| Compound | Symmetry | Case | Functional | Remark | Axial ⁶³Cu hyperfine coupling b (A∥ = a + 2b) [MHz] |
|---|---|---|---|---|---|
| diamond (carbon) | - | Cu substitutional (Cu_C), charge 0, spin 3/2, about Td symmetry, nucleus: Cu with 4 C at 1.79 Å, part of the defect and with the most spin | PBEsol on HSE06 geometries | transition-metal guests' couplings missed their lab check; the orbital term is left out, and may be large | 0.00 |
| α-quartz SiO2 | P3221 | B on Si's site next to interstitial Cu, charge +1, spin 1/2, about C1 symmetry, nucleus: Cu with 3 O at 1.84 to 2.00 Å and 1 B at 2.53 Å, part of the defect and with the most spin | DD-PBE0 on HSE06 geometries | transition-metal guests' couplings missed their lab check; the orbital term is left out, and may be large | -289 |
| HZO (HfZrO4) | Pc | Cu replacing Hf (Cu_Hf), polar orthorhombic phase, Hf and Zr in alternate (001) planes, charge -1, spin 1, about C1 symmetry, nucleus: Cu with 5 O at 1.93 to 2.09 Å, part of the defect and with the most spin | DD-PBE0 on HSE06 geometries | transition-metal guests' couplings missed their lab check; the orbital term is left out, and may be large | 20.6 |